First-principles data

Compound, System, Theory, Remark, IR intensity per cell with the field normal to the surface [km/mol]
amorphous SiO2 with 4.1 OH/nm², "band of the antisymmetric Si-O stretch of O bonded to two Si (the lower in wavenumber of 2 such; one mode per cell) at the reacting site after the step O-H* + O-SiCl3* → (O)2SiCl2* + HCl (earlier: SiCl4 binds at O-H and loses Cl as HCl), simulation cell of 1.5 nm²", PBEsol, "not checked against measurements; one small patch, and a learned potential made the glass; the product may have lower forms", 150
"OH/H-terminated Si(100)-(2×1) (one of each per dimer, all OH on the same side of the dimer row)", "band of the bend of OH bonded to Si (2 modes per cell) at the reacting site before the step O-H* + MoO2Cl2 → O-MoO2Cl* + HCl, simulation cell of 1.2 nm²", rev-vdW-DF2, not checked against measurements, 64